{"formula": "CAN-SiO2 (480 K, 3 bar)", "xc": "PBE-D3(BJ)", "energy above the quartz form [kJ/mol per T]": 10.4}